| formula | system | functional | remark | ⁷¹Ga quadrupolar coupling constant C_Q [MHz] |
|---|---|---|---|---|
| amorphous InGaZnO_x (In/Ga/Zn molar ratio 1/3/6) | Ga atom (bonded to 4 O; 3.45 Å from the defect) at interstitial H (charge -1; as H on metal; nearest metals Zn at 1.6 Å, Zn at 1.7 Å, Ga at 2.3 Å, Zn at 2.8 Å and In at 3.1 Å) | HSE06 on r2SCAN geometries | such values missed their lab check; a learned potential made the glass; usually not the lowest form at this charge | -20.8 |